First-principles data

r2SCAN meta-GGA gives an O atom (of a hydroxyl; neighbours Ga at 1.89 Å (which has 4 O), Zn at 2.16 Å (3 O), In at 2.50 Å (6 O); H at 0.966 Å; 0.97 Å from the defect) at interstitial H (charge -1; as a hydroxyl; nearest metals Ga at 2.5 Å, Zn at 2.8 Å, In at 2.9 Å, Ga at 3.0 Å and Zn at 3.3 Å) in amorphous phase of In-Ga-Zn-O with 1:1:2 cation stoichiometry (remark: not checked against measurements; a learned potential made the glass; metals trap two of the electrons, and in HSE06 such forms are almost never as stable as charge +1; includes a lasting rearrangement of the glass; without the cell's charged background, about 0.2 eV higher per unit of positive charge; with the core hole its sign may differ) an O 1s binding energy shift without final-state effects, relative to the O average in the defect-free film of 0.88 eV and an initial-state ΔBE(O 1s) vs. the same atom without the defect of 1.56 eV.

rev-vdW-DF2 gives the reaction CCH2CHC* → CCHCHC* + H* on Rh(211) (remark: this method missed its lab check) an ETS − EIS, with the adsorbed reactant as initial state of 0.63 eV.

HSE06 ΔSCF on r²SCAN+rVV10 geometries predicts that an Al atom (in AlClH2N; bonded to N and Cl, and to 2 O of the surface) of the adsorbed product of the step O-AlCl2* + NH3 → O-AlCl(NH2)* + HCl (earlier: AlCl3 monomer binds at O-H and loses Cl as HCl) on SiO2(101) (α-cristobalite, single SiOH: 4.9 nm⁻²) (coverage 0.61 per nm²) (remark: not checked against measurements; the product may have lower forms) has an Al 2p3/2 core-level shift with respect to Al bound to 3 Cl atoms in gaseous AlCl3 of -2.09 eV.

scalar-relativistic MP2 gives an isolated pair of neutral S and Ta atoms (lowest electronic state found, classical scattering by the repulsive part of the potential, by centre-of-mass energy) (remark: not checked against measurements; less sure, as one determinant describes the pair poorly) a diffusion cross section at 100 eV of 4.01 Å², a diffusion cross section at 300 eV of 2.49 Å² and a diffusion cross section at 1000 eV of 1.31 Å².

ωB97M-V//r²SCAN+rVV10 predicts that Mo(CO)6 adsorbed on Si(100)-(2×1) with Cl-Si-Si-Cl surface dimers (one Cl per dimer atom) (1.18 nm² cell) (remark: not checked against measurements) has an energy change on adsorption of the intact molecule (negative if bound) of -0.36 eV.

PBEsol (partly with r²SCAN force constants) + T-matrix gives P on the B site in zinc-blende AsB (charge +1, 1 unpaired electron) (remark: not checked against measurements; leaves out scattering by the defect's spin or reorientation; rough, as its electronic state depends on the k-points) a phonon frequency at the scattering resonance of 2.8 THz.

rev-vdW-DF2 gives the reaction IrCp(CO)* → Ir(CO)* + (Cp)* on Si-terminated IrSi(011) (axes b < a < c) (remark: this method puts whole depositions too far uphill) a reaction energy relative to isolated adsorbed species, without coadsorbate interactions of -0.11 eV.

LAK on r²SCAN geometries predicts that 4H-SiC (P63mc) with In on 2.08% of the C sites (1.0×10²¹ cm⁻³) (periodic array of neutral dopants, site beside 4 Si (hexagonal), at the undoped r2SCAN lattice, site symmetry 3m, no spin-orbit coupling) (remark: not checked against measurements; another form is close in energy, and other methods may prefer it) has a calculated mean energy of the majority-spin In p level in the gap (above the valence band edge) of 1.36 eV, a calculated bottom of the majority-spin In p level in the gap (above the valence band edge) of 1.26 eV, a calculated top of the majority-spin In p level in the gap (above the valence band edge) of 1.47 eV, an occupancy of the majority-spin In p level in the band gap of 100 % and a share on In of the majority-spin In p level in the gap of 32 %.

r2SCAN meta-GGA gives a free-standing [111] NW (diameter 1.18 nm) of AlPt in P213, No. 198 (64 atoms per repeat, as Al32Pt32) a N(EF) of 0.404 states/(eV atom).

LAK on r²SCAN geometries gives an O atom (bonded to 1 Ga and 3 Zn; 3.23 Å from the defect) at an O vacancy (charge +2; the missing O was bonded to 2 In and 2 Zn; nearest metals In at 2.2 Å, In at 2.4 Å, Zn at 2.7 Å, Zn at 2.9 Å and Zn at 3.1 Å) in a-InGaZnO4 obtained at a quenching rate of 270 K ps⁻¹ (remark: such values missed their lab check; a learned potential made the glass) a ¹⁷O QCC (C_Q) of 2.52 MHz.

CCSD(T)//ωB97X-D3(BJ) predicts that the dissociation of gas-phase AlCl3(OH2) on electron capture into neutral Cl and a loose fragment complex of overall formula AlCl2(OH2)⁻ (remark: not checked against measurements) has a thermochemical threshold Eth(0 K) of 3.30 eV.

rev-vdW-DF2 predicts that the reaction Ru(Me-amd)2(CO)2* → Ru(Me-amd)(CO)2* + Me-amd* on Ru(0001) precovered with 10.1 H per nm² (1.59 nm² cell, Me-amd: N,N'-dimethylacetamidinate) (remark: the search may have missed a lower arrangement of the layer; DFT didn't follow the whole path) has a r(Ru···N) of the scissile bond in the transition structure of 2.13 Å, a magnitude of the TS imaginary frequency with the slab atoms held fixed of 80 cm-1, a Bader charge on the adsorbate in the transition state (net) of -0.85 e and an E_ZPE(TS) − E_ZPE(IS) of -0.04 eV.

binary-encounter-Bethe (BEB) theory on Hartree-Fock orbitals with an ωB97M-V threshold predicts that gaseous AlH(OH)2 (name: hydridodihydroxoaluminium) (remark: not checked against measurements) has a peak value of the total electron ionisation cross-section Q_ion of 6.40 Å² and an electron energy at the peak of the ionisation cross section of 84 eV.

B3LYP-D4/C-PCM gives the third transition state in the aqueous cleavage of the Si-O bond of SiF3-OGe(OH)3 (a cluster model of SiGe's oxide) by acid hydrolysis with H3O⁺ (3 further explicit waters, etchant at 1 mol/L, associative path; at this point: H transfer) a Si(central)–O(leaving) bond length of 1.817 Å and a magnitude of the imaginary frequency ν‡ of 309 cm-1.

ωB97M-V//ωB97X-D3(BJ) predicts that gaseous RuFCl3 (name: trichlorofluororuthenium) (remark: not checked against measurements; a ground state's spin is unsure) has a VIE of 10.19 eV, an adiabatic ionization potential of 10.09 eV, a vertical electron affinity of 3.00 eV and an adiabatic electron affinity Eea of 4.41 eV.

transition-state theory on rev-vdW-DF2//r²SCAN+rVV10 (no better than guessing on published processes) predicts that the initial uptake of (cyclopentadienyl)trimethoxohafnium after the inhibitor (dimethylamino)trimethylsilane (100 Pa; a layer with a one-molecule gap in each cell wherever it stays) on bare W(110) versus amorphous SiO2 with 4.1 OH per nm² (precursor at 10 Pa) (remark: this method missed its lab check on sticking probabilities; first steps on ideal surfaces, not a film's selectivity; one patch of a glass that a learned potential made; the slab has a lower form; this approach missed its lab check on selectivity; uptake on SiO2 is rough; uptake on W(110) may be too high) has a log10 of the relative uptake rate on W(110) versus SiO2 at 150 °C of 4.4 and a log10 of the relative uptake rate on W(110) versus SiO2 at 250 °C of 5.3.